DFT results

formula & space group & functional & result \\
\hline
PdPtCuAu & P4mm & r2SCAN & field gradient Vzz (Pt) -2.21 ×10²¹ V/m²; field gradient's asymmetry (Pt) 0.00 \\
BaLa2Ni & R3m & r2SCAN & field gradient Vzz (Ba) 1.37 ×10²¹ V/m²; field gradient's asymmetry (Ba) 0.00; quadrupole coupling size (Ba) 7.82 MHz; highest NQR line (Ba) 3.91 MHz; field gradient Vzz (Ni) -1.17 ×10²¹ V/m²; field gradient's asymmetry (Ni) 0.00 \\